Computed values

Compound, Symmetry, System, Functional, Result
ordered In0.5Ga0.5Se, "Pmm2, orthorhombic", "2D form, 1 monolayer", HSE06+D3, mean distance to the closest neighbouring atom 2.513 Å; height difference Δz between the highest and lowest atoms 5.256 Å; unit cell dimension a 3.889 Å; cell parameter along the b axis 6.771 Å
(11-20) Ni3Pt3Fe surface, "R3m, rhombohedral", 6.6 Å slab, r²SCAN, mean distance to the closest neighbouring atom 2.452 Å; separation of the film's two opposite outermost atomic planes 5.343 Å; minimum interatomic distance 2.336 Å
(110) double perovskite Ba2NaO6I surface, -, 8.8 Å slab, HSE, mean distance to the closest neighbouring atom 2.085 Å; separation of the film's two opposite outermost atomic planes 8.280 Å; minimum interatomic distance 1.829 Å
AgAuCaSr, -, "(110)-oriented slab, thickness ≈ 8 Å, Zn substituted for the outermost Ag", GGA-PBEsol, mean distance to the closest neighbouring atom 3.095 Å; height difference Δz between the highest and lowest atoms 5.542 Å; distance from a substituted site to the nearest host atom in the film 3.081 Å
(111) Nb surface, "Fd-3m, cubic", 11.0 Å slab, r²SCAN, mean distance to the closest neighbouring atom 2.781 Å; separation of the film's two opposite outermost atomic planes 8.671 Å; minimum interatomic distance 2.651 Å
(100) Ca2SrBaSb2O surface, "I4mm, tetragonal", 4.8 Å slab, r²SCAN, mean distance to the closest neighbouring atom 2.712 Å; separation of the film's two opposite outermost atomic planes 4.720 Å; minimum interatomic distance 2.274 Å
(100) CdPd2Ce2 surface, "P4/mbm, tetragonal", 11.5 Å slab, GGA-PBEsol, mean distance to the closest neighbouring atom 2.855 Å; separation of the film's two opposite outermost atomic planes 10.08 Å; minimum interatomic distance 2.817 Å
(010) ordered Mg0.5Cd0.5Te surface, "C2/m, monoclinic", 4.2 Å slab, r²SCAN, mean distance to the closest neighbouring atom 2.736 Å; separation of the film's two opposite outermost atomic planes 2.748 Å; minimum interatomic distance 2.723 Å
Ba4SrZn5, P4/mmm, "(110) surface, 5.6 Å film", r²SCAN, mean distance to the closest neighbouring atom 3.210 Å; separation of the film's two opposite outermost atomic planes 3.144 Å; minimum interatomic distance 3.109 Å
(110) PtIrW2 surface, "P4/mmm, tetragonal", 5.8 Å slab, r²SCAN, mean distance to the closest neighbouring atom 2.687 Å; separation of the film's two opposite outermost atomic planes 3.766 Å; minimum interatomic distance 2.669 Å
GeSiO4, Pc, "(010) surface, 7.1 Å film", r²SCAN, mean distance to the closest neighbouring atom 1.619 Å; separation of the film's two opposite outermost atomic planes 6.308 Å; minimum interatomic distance 1.605 Å
(110) FeSc2Mg surface, "P4/mmm, tetragonal", 4.4 Å slab, r²SCAN, mean distance to the closest neighbouring atom 2.591 Å; separation of the film's two opposite outermost atomic planes 2.535 Å; minimum interatomic distance 2.460 Å
(001) TaTiSb surface, "I4/mmm, tetragonal", 7.1 Å slab, r²SCAN, mean distance to the closest neighbouring atom 2.855 Å; separation of the film's two opposite outermost atomic planes 4.431 Å; minimum interatomic distance 2.852 Å
(11-20) CuNiSr2P2 surface, "P-6m2, hexagonal", 5.9 Å slab, r²SCAN, mean distance to the closest neighbouring atom 2.464 Å; separation of the film's two opposite outermost atomic planes 4.222 Å; minimum interatomic distance 2.154 Å
Si2Te, "Cmcm, orthorhombic", "2D form, 1 monolayer", r2SCAN+rVV10, mean distance to the closest neighbouring atom 2.415 Å; height difference Δz between the highest and lowest atoms 7.250 Å; unit cell dimension a 3.819 Å; cell parameter along the b axis 3.977 Å
Hf2V2C3, C2/m, "(001) surface, 5.0 Å film", GGA-PBEsol, mean distance to the closest neighbouring atom 2.045 Å; separation of the film's two opposite outermost atomic planes 3.224 Å; minimum interatomic distance 1.923 Å